Computed values

- NbSbTe (P4/nmm): r²SCAN lowest optical phonon at the zone centre (negative if imaginary) 22.85 cm⁻¹